First-principles data

sX-LDA gives orthorhombic SnHgSe₂ (Pmmn) a calculated VBM–CBM gap of 0.0 eV.

HISS gives Sr2Rh2GeSi (P4mm) a calculated VBM–CBM gap of 0.0 eV.

PBEsol0 gives rhombohedral Mg₂GaBiO₆ (R3) (biaxial ε_∥ = -3%, (101̄0) plane) a calculated VBM–CBM gap of 3.9 eV.

r²SCAN gives orthorhombic LaYRhCu (Amm2) a volume per atom of 23 Å³ per atom.

PBEsol gives TaNbCo3Cu (R3m) a calculated VBM–CBM gap of 0.0 eV.

PBEsol gives tetragonal ordered MgSe₀.₅Te₀.₅ (I4̄2d) (biaxial ε_∥ = -2.4%, (001) plane) (remark: without LO-TO splitting) a highest-frequency Γ mode without LO–TO splitting of 312 cm-1.

PBEsol predicts that LiScTe2 (P3m1) has a direction-averaged hole mass m_h (harmonic mean) of 0.261 m₀, a G_H of 6.90 GPa, an E_VRH of 19.39 GPa, an elastic stiffness c11 of 66.14 GPa and an elastic stiffness c12 of 21.97 GPa.

DD-r²SCANH predicts that triclinic Be₂Zn₄Se₄STe (P1) has a calculated E_g (direct) of 3.199 eV.

PBEsol predicts that rhombohedral Sr₂Au₃Ge (R3̄m) has a calculated VBM–CBM gap of 0.0 eV.

r²SCAN predicts that cubic KLiO (F4̄3m) (remark: doubtful) has a direction-averaged hole mass m_h (harmonic mean) of 4.218 m₀.

r²SCAN+D3(BJ)-ATM predicts that rhombohedral KScS₂ (R3̄m) has an E_form of -2.1 eV/atom.

r²SCAN gives rhombohedral CaZn₃O₄ (R3m) a direction-averaged hole mass m_h (harmonic mean) of 1.102 m₀.

HSE06 gives orthorhombic IrRh₂Zn (Cmmm) a volume per atom of 14 Å³ per atom.

PET-MAD-S 1.6 (machine-learned potential) predicts that monoclinic Sc₂Se₃ (scandium(III) selenide) (C2/c) has a direction-averaged lattice contribution to the thermal conductivity at 300 K of 3.725 W/mK and an isotopically pure lattice thermal conductivity κ_pure at 300 K, averaged over x, y and z of 3.792 W/mK.

BLYP predicts that tetragonal ordered Hf₂Ge₀.₅Si₀.₅ (I422) (remark: doubtful: it includes the strain energy of another functional's geometry) has an E_form of -0.5 eV/atom.

PBEsol gives Ba3As2P4N8O6 (P-1) a lowest optical phonon frequency at Γ (imaginary shown as negative) of 51.67 cm-1, an average ε_∞ of 4.038 and a mean long-wavelength refractive index of 2.010.

HSE06 predicts that rhombohedral BiCrF₆ (R3̄) (remark: doubtful: it relaxed to a cell whose proportions differ from the given one's by over 8%) has a lowest optical phonon frequency at Γ (imaginary shown as negative) of 71.11 cm-1.

r²SCAN predicts that rhombohedral PdNiBr₆ (R3̄) (remark: not the ground state) has a lowest optical phonon frequency at Γ (imaginary shown as negative) of 52.03 cm-1.

r²SCAN+rVV10 gives tetragonal PtRhAl₂ (I4̄m2) (with the lattice vectors of PtNiAl₂) a D(E) averaged from about 0.2 eV below to about 0.2 eV above E_F of 0.393 states/eV per atom, a mean Fermi speed of 6.234 10⁵ m/s, an isotropically averaged Drude plasma energy of 6.031 eV, a basal-plane Drude plasma energy ħω_p of 6.259 eV, a free-carrier plasma energy in the c direction of 5.546 eV and a ⟨ρλ⟩ (orientational average) of 9.665 10⁻¹⁶ Ω m².

r²SCAN predicts that rhombohedral CdLa₂SiO₆ (R3̄) (remark: doubtful) has a direction-averaged hole mass m_h (harmonic mean) of 2.035 m₀.

r²SCAN gives monoclinic ordered Al₁.₅Ga₀.₅O₃ (Pc) a theoretical density of 4.781 g/cm3, a mean distance to the closest neighbouring atom of 1.872 Å, a unit cell dimension a of 4.845 Å, a cell parameter along the b axis of 4.978 Å, a lattice constant c of 8.585 Å and a lattice angle β of the conventional cell of 124.2 °.

r²SCAN gives monoclinic K₃LuBr₆ (C2/m) a lowest optical phonon frequency at Γ (imaginary shown as negative) of 15.39 cm-1, an average ε_∞ of 2.671 and a mean long-wavelength refractive index of 1.634.

r²SCAN predicts that tetragonal Sc₃Ni₂Zn (P4/mmm) (biaxial ε_∥ = +2.4%, (100) plane) has a D(E) averaged from about 0.2 eV below to about 0.2 eV above E_F of 0.665 states/eV per atom, an energy difference ΔE with respect to the unstrained lattice of 9.473 meV per atom and a mean biaxial stress (tension positive) of 3.741 GPa.

r²SCAN predicts that cubic AgSeF₆ (Fm3̄m) has a lowest optical phonon frequency at Γ (imaginary shown as negative) of 24.57 cm-1.

PET-OMat-S (machine-learned potential) gives Co3PdN (Pm-3m) a volume per atom of 11 Å³ per atom.

PBEsol gives rhombohedral ordered Sc₀.₅Al₀.₅N (R3m) (at 16 gigapascals) (remark: doubtful) an average electron effective mass of 1.51 m₀.

PBEsol gives Ga3AlP2As2 (P3m1) (+2.4% uniaxial strain along [1-100]) (remark: doubtful) a static relative permittivity of 13.

mBEEF gives LaGaGe (P6/mmm) a calculated VBM–CBM gap of 0.0 eV.

HSE12+SOC gives tetragonal Y₂NBi (P4/nmm) a volume per atom of 23 Å³ per atom.

r²SCAN predicts that tetragonal AuAsO₄ (I4̄) has a volume per atom of 14 Å³ per atom.

GAM gives tetragonal Al₃Au₄Zn (P4/mmm) a D(E) averaged from about 0.2 eV below to about 0.2 eV above E_F of 0.302 states/eV per atom.

r²SCAN gives tetragonal Ti₄Co₂AlGa₅ (I4mm) a D(E) averaged from about 0.4 eV below to about 0.4 eV above E_F of 0.615 states/eV per atom, a spin polarization ratio near the Fermi energy of -7.09 %, a maximum zone-centre phonon frequency ω_max of the modelled cell of 344.3 cm-1, a highest spin moment of any atom of 0.736 Bohr magnetons and an E_mix (ref. Ti₂CoAl₃ and Ti₂CoGa₃, both P4/mmm) of -14.14 meV per atom.